| crystal | symmetry | case | theory | remark | result |
|---|---|---|---|---|---|
| GeTe | #160 | (0001)-oriented surface, polar rhombohedral structure, 18.4 Å slab, relaxed in the 1×1 cell, cut between atomic planes 2.24 Å apart, with Ge outermost on one side and Te on the other, on the side cut with Ge outermost, for the Te atom 1.43 Å below the outermost atom | r2SCAN | may depend on the slab's thickness | atomic displacement along the outward surface normal from the bulk-truncated position 0.16 Å; magnitude of the lateral shift from the unrelaxed bulk position 0.00 Å; partial charge from Bader analysis -0.36 e; shortest tellurium-germanium distance 2.811 Å |
| W | #229 | step along the [0-11] direction, of the type produced by an offcut toward (100), on the (211)-oriented surface, vicinal (12 5 5), 15.5 Å terraces, step height 1 ML, no reconstruction, W site with CN = 13 for r_cut = 3.28 Å | PBEsol | - | displacement Δz from the ideal bulk site along the outward normal of the vicinal surface 0.02 Å; mean bond strain with respect to the bulk crystal -0.6 %; centre of gravity of the occupied d states referenced to the Fermi energy -3.04 eV |
| ZnCu | #221 | (111)-oriented surface, outermost Cu atom on the Cu-terminated side of a relaxed Zn/Cu-terminated slab, 16.9 Å thick, 1×1 surface cell, interlayer spacing 0.84 Å at the cut | r2SCAN | may depend on the slab's thickness | atomic displacement along the outward surface normal from the bulk-truncated position -0.28 Å; magnitude of the lateral shift from the unrelaxed bulk position 0.00 Å; partial charge from Bader analysis -0.09 e; shortest copper-zinc distance 2.36 Å |
| CoSi2 | - | [11-2]-oriented open step edge on the (111) face, fluorite type, unreconstructed, terraces terminated by a complete Si-Co-Si triple layer, single-layer step, from the vicinal (597) surface with 13.2 Å terraces, second-lowest-energy edge termination in PBEsol at mid-range chemical potentials, least-coordinated atom Si with 5 neighbours, stoichiometric, averaged over Co atoms with 7 neighbours within 2.76 Å | PBEsol | - | displacement Δz from the ideal bulk site along the outward normal of the vicinal surface 0.02 Å; mean bond strain with respect to the bulk crystal -0.5 %; centre of gravity of the occupied d states referenced to the Fermi energy -2.19 eV |
| Ti2N | #136 | (001)-oriented surface, anti-rutile-type structure, 18.1 Å slab, relaxed in the 1×1 cell, cut between atomic planes 1.51 Å apart, with Ti and N outermost on both sides, for the outermost N atom | r2SCAN | r2SCAN probably overstates the clean faces' magnetism | atomic displacement along the outward surface normal from the bulk-truncated position -0.04 Å; magnitude of the lateral shift from the unrelaxed bulk position 0.00 Å; partial charge from Bader analysis -1.70 e; shortest nitrogen-titanium distance 1.926 Å; site-resolved magnetic moment 0.00 Bohr magnetons |
| MoSi2 | - | step along [1-10] on the (110) surface, C11b structure, unreconstructed, one layer high, from the vicinal (3 3 -2) surface with terraces 11.7 Å wide, second lowest-energy edge termination in PBEsol at midway chemical potentials, whose least coordinated atom is Si with 5 neighbours, stoichiometric, for the Mo atom with 7 neighbours within 3.13 Å | PBEsol | - | displacement Δz from the ideal bulk site along the outward normal of the vicinal surface -0.10 Å; mean bond strain with respect to the bulk crystal -2.5 %; centre of gravity of the occupied d states referenced to the Fermi energy -2.30 eV |
| TaLiO3 | #161 | (10-11)-oriented surface, LiNbO3-type, slab thickness 16.9 Å, relaxation in 1×1 periodicity, corrugated cleavage interlocking by 0.60 Å, O outermost on each face, Li lying 0.24 Å under the outermost atom of one face | r2SCAN | may depend on the slab's thickness; the slab may have begun to change phase, so it may depend on the thickness | atomic displacement along the outward surface normal from the bulk-truncated position 2.06 Å; magnitude of the lateral shift from the unrelaxed bulk position 2.70 Å; partial charge from Bader analysis 0.92 e; shortest lithium-oxygen distance 1.877 Å |
| Pt | Fm-3m | open step along [11-2] on the (111) surface, unreconstructed, one layer high, from the vicinal (132) surface with terraces 5.5 Å wide, for the Pt atom with 10 neighbours within 3.32 Å | PBEsol | - | displacement Δz from the ideal bulk site along the outward normal of the vicinal surface 0.14 Å; mean bond strain with respect to the bulk crystal 0.3 %; centre of gravity of the occupied d states referenced to the Fermi energy -2.90 eV |
| TaIr3 | #221 | (111)-oriented surface, L1₂ structure, 15.7-Å-thick slab relaxed in the 1×1 cell, cleavage between layers separated by 2.25 Å, mixed Ir/Ta outer layers on both sides, the Ta atom lying 2.11 Å below the outermost atom | r2SCAN | - | atomic displacement along the outward surface normal from the bulk-truncated position 0.07 Å; magnitude of the lateral shift from the unrelaxed bulk position 0.00 Å; partial charge from Bader analysis 1.81 e; shortest tantalum-iridium distance 2.627 Å |
| Al2MgO4 | #227 | (111)-oriented surface, spinel structure, 18.7 Å slab, relaxed in the 1×1 cell, a corrugated cut whose sides interlock by 0.65 Å, with Mg outermost on one side and O on the other, on the side cut with O outermost, for the outermost O atom | r2SCAN | may depend on the slab's thickness | atomic displacement along the outward surface normal from the bulk-truncated position -0.23 Å; magnitude of the lateral shift from the unrelaxed bulk position 1.52 Å; partial charge from Bader analysis -1.40 e; shortest oxygen-aluminum distance 1.706 Å; site-resolved magnetic moment 0.24 Bohr magnetons |
| TiSi | #62 | (110)-oriented surface, FeB type, b < c < a, 15.9 Å slab relaxed in a 1×1 surface cell, cleaved between planes 0.47 Å apart, Ti-terminated on both sides, Ti atom 0.93 Å beneath the outermost atom | r2SCAN | - | atomic displacement along the outward surface normal from the bulk-truncated position -0.10 Å; magnitude of the lateral shift from the unrelaxed bulk position 0.01 Å; partial charge from Bader analysis 1.24 e; shortest titanium-silicon distance 2.515 Å |
| ZrB2 | #191 | (11-20)-oriented surface, AlB2-type structure, relaxed 1×1 slab of 15.8 Å, cut between atomic planes spaced 1.58 Å, each face terminated by Zr and B, for the Zr atom 1.63 Å deeper than the outermost atom | r2SCAN | - | atomic displacement along the outward surface normal from the bulk-truncated position 0.03 Å; magnitude of the lateral shift from the unrelaxed bulk position 0.00 Å; partial charge from Bader analysis 1.65 e; shortest zirconium-boron distance 2.457 Å |